DFT results

formula & space group & case & method & remark & result \\
\hline
LiLuTe2 & P-3m1, trigonal & - & r2SCAN meta-GGA & - & a-axis lattice constant 4.246 Å; cell length c 7.106 Å; density 6.540 g/cm³; average nearest-neighbor distance ⟨dNN⟩ 3.027 Å; mean Lu–neighbor distance (6 nearest neighbors) 3.026 Å \\
Sr3Lu2Ag2O5Se2 & I4/mmm, tetragonal & - & HSE06 hybrid DFT & - & theoretical energy band gap 2.19 eV \\
D022 NbPd3 & - & - & optB86b-vdW & - & DOS near EF (about ±0.2 eV) 0.494 states/eV per atom; Fermi-surface average of vF 4.464 10⁵ m/s \\
SbNO & P32, trigonal & - & PET-OMat-S+D3(BJ) (machine-learned potential) & - & cell volume per atom 15.9 Å³/atom \\
WC-type RuB & - & (11-20) biaxial strain, ε = +1.2% & DFT (PBEsol) & without LO-TO splitting & ω_max(Γ) 537 cm-1 \\
GaAsSSe3 & P1 & - & DFT (PBEsol) & without LO-TO splitting & ω_max(Γ) 371 cm-1 \\
Pb6S2TeSe3 & Cm, monoclinic & - & DFT (PBEsol) & doubtful: the gap is so narrow that the bands may be inverted & harmonic mean of the directional hole effective masses 0.086 m0 \\
Cs2RbSbF6 & R3, rhombohedral & - & DFT (PBEsol) & - & elastic-constant Debye temperature TD 154.3 K \\
ScAsS4 & P-1, triclinic & - & vdW-DF3-opt1 & - & formation energy from the elements -0.88 eV per atom \\
W2TiMoSe8 & P3m1, trigonal & - & rVV10 & - & lowest zone-centre optic mode frequency (negative when imaginary) 14.31 cm-1 \\
MgGeN2 & R-3m, rhombohedral & (10-10) biaxial strain, ε∥ = -3%, ε⊥ = 0 & PET-OMat-S+D3(BJ) (machine-learned potential) & - & strain energy Es 27.15 meV per atom; average in-plane stress (σxx + σyy)/2 (tensile > 0) -17.04 GPa \\
GaAl3N3P & Cm, monoclinic & - & HSE06 hybrid DFT & - & theoretical lowest direct band-gap energy E_dir 0.684 eV \\
SrGa2S2Se2 & Cccm, orthorhombic & - & HSE12 & - & theoretical energy band gap 3.59 eV \\
Cs2TeCl4I2 & I4/m, tetragonal & - & SevenNet-0+D3(BJ) (machine-learned potential) & doubtful: it relaxed to a cell whose proportions differ from the given one's by over 8% & cell volume per atom 36.6 Å³/atom \\
Ca2Mg2Au4AlGa & C222, orthorhombic & (010) biaxial strain, ε∥ = -4.5%, ε⊥ = 0 & DFT (PBEsol) & - & lowest zone-centre optic mode frequency (negative when imaginary) 17.72 cm-1 \\
LiBeP & F-43m, cubic & - & GW (G0W0 from HSE06) & - & theoretical energy band gap 2.18 eV \\
CrB4 & Immm, orthorhombic & (001) biaxial strain, ε = +0.8% & PET-OMAD-S (machine-learned potential) & - & strain energy Es 1.668 meV per atom; average in-plane stress (σxx + σyy)/2 (tensile > 0) 4.505 GPa \\
Ti2Ni & I4/mmm, tetragonal & (001) biaxial strain, ε∥ = +2.4%, ε⊥ = 0 & DFT (PBEsol) & - & theoretical energy band gap 0.00 eV \\
TiPtNiZn & I-4m2, tetragonal & -1.5% uniaxial deformation along [100] & WC & - & Fermi-surface average of vF 1.594 10⁵ m/s \\
ordered Cs0.5K0.5F & R-3m, rhombohedral & - & SCAN+rVV10 & - & theoretical lowest direct band-gap energy E_dir 6.576 eV \\
La2Al2S & R-3m & - & DFT (PBEsol) & - & c33 88.80 GPa; c44 59.26 GPa; unscreened plasma energy averaged over polarisation directions 2.717 eV; in-plane Drude plasma frequency 2.726 eV; intraband plasma energy for polarisation parallel to the c axis 2.701 eV; orientationally averaged ρλ figure of merit 32.49 10⁻¹⁶ Ω m² \\
CdSiN2 & I-42d, tetragonal & - & DFT (PBEsol) & - & cell volume per atom 11.7 Å³/atom \\
GaAl5P3As3 & Pmm2, orthorhombic & - & DFT (PBEsol) & doubtful & static relative permittivity 11.6 \\
TiPtS3Se & P3m1, trigonal & - & optPBE-vdW & without LO-TO splitting & ω_max(Γ) 354 cm-1 \\